Ti3IrCo2 in P4/mmm was studied in r²SCAN, where its electronic density of states near the Fermi level (within about 0.2 eV) equals 0.704 states/eV per atom, its spin polarization ratio near the Fermi energy equals 64.25 % and its max. atomic spin moment ms equals 1.414 μ_B. Within GGA-PBEsol, Ti4CoAl3 in Cm is found to have an electronic density of states near the Fermi level (within about 0.4 eV) of 0.957 states/eV per atom. The (100) surface of Mg2LaInSi in I4mm (8.8 Å film) was studied in GGA-PBEsol, where its work function φ equals 3.66 eV. Within HSE, As substituting for Sn in SrSn2 in P-3m1 (1 in 18) (remark: doubtful: it includes the strain energy of another functional's geometry) is found to have a ΔE_sub of 0.26 eV. The As_Ge defect (site 1 of 8) in SnGe8Si3 in P3m1 (substitution level 1/32) was studied in r²SCAN, where its unit cell dimension a equals 4.021 Å, its lattice constant c equals 19.82 Å, its doped-site bond distance d_avg, averaged over the 4 nearest neighbours equals 2.498 Å and its relative change in mean atomic volume equals 0.424 %. Within DFT-LDA, the (11-20) surface of Sn2Ge3SeTe4 in R3m (8.7 Å film) is found to have an EA of 4.28 eV. The V_Mn^{0} defect in RhMnAsO in P4/nmm (supercell of 32 atoms) was studied in HISS, where its net spin magnetization integrated over the cell equals 5.866 μ_B and its max. atomic spin moment ms equals 4.306 μ_B. The Sn_In defect in ordered Sc0.75In0.25N in I4/mmm (substitution level 1/4) was studied in SCAN (remark: doubtful: it includes the strain energy of another functional's geometry), where its ΔE_sub equals 0.88 eV.